{"compound": "zinc blende gallium arsenide", "system": "tin–hydrogen complex (Sn(Ga)–H(i))", "method": "HSE06", "transition level (2+/0) above E_v [eV]": 0.44, "transition level (2+/0) below E_c [eV]": 0.91}
{"compound": "tin(II) oxide carbodiimide (Sn2O(CN2))", "space_group": "Pccn, no. 56", "system": "missing tin atom (VSn)", "method": "HSE06", "acceptor ionization energy (0/-) [eV]": 0.01, "acceptor level (0/-) below E_c [eV]": 1.98, "double acceptor level (-/2-) above E_v [eV]": 0.05, "double acceptor level (-/2-) below E_c [eV]": 1.95}
{"compound": "silver aluminate (AgAlO2)", "space_group": "P63/mmc, no. 194", "system": "substitutional europium on the silver site (EuAg)", "method": "r2SCAN with HSE06 band edges", "remark": "further charges may be stable", "double donor level (2+/+) above E_v [eV]": 1.20, "double donor level (2+/+) below E_c [eV]": 1.65}
{"compound": "zinc phosphorus trisulfide (Zn2P2S6)", "space_group": "C2/m, no. 12", "system": "missing phosphorus atom (VP)", "method": "r2SCAN+rVV10 with HSE06 band edges", "donor level (+/0) above E_v [eV]": 1.73, "donor ionization energy (+/0) [eV]": 1.45, "acceptor ionization energy (0/-) [eV]": 1.93, "acceptor level (0/-) below E_c [eV]": 1.25, "transition level (-/3-) above E_v [eV]": 1.99, "transition level (-/3-) below E_c [eV]": 1.19}
{"compound": "Na8Ga2O7", "space_group": "P21/c", "system": "interstitial O", "method": "r2SCAN with HSE06 band edges", "donor level (+/0) above E_v [eV]": 0.61, "donor ionization energy (+/0) [eV]": 3.37, "acceptor ionization energy (0/-) [eV]": 2.61, "acceptor level (0/-) below E_c [eV]": 1.37, "double acceptor level (-/2-) above E_v [eV]": 2.82, "double acceptor level (-/2-) below E_c [eV]": 1.16}
{"compound": "γ-yttrium disilicate", "space_group": "P21/c, no. 14", "system": "substitutional arsenic on the silicon site (AsSi)", "method": "r2SCAN with HSE06 band edges", "transition level (+/-) above E_v [eV]": 3.79, "transition level (+/-) below E_c [eV]": 2.94, "transition level (-/3-) above E_v [eV]": 5.78, "transition level (-/3-) below E_c [eV]": 0.95}
{"compound": "MoYB4", "space_group": "Pbam, no. 55", "system": "interstitial hydrogen atom (H(i))", "method": "r2SCAN with HSE06 band edges", "donor level (+/0) above E_v [eV]": 0.52, "donor ionization energy (+/0) [eV]": 0.01}
{"compound": "orthorhombic CaTiO3", "space_group": "Pnma", "system": "interstitial Ti", "method": "HSE06", "remark": "By its imaginary polar vibration the perfect crystal would distort at 0 K, and these numbers are for the undistorted form", "transition level (4+/3+) above E_v [eV]": 3.59, "transition level (4+/3+) below E_c [eV]": 0.34}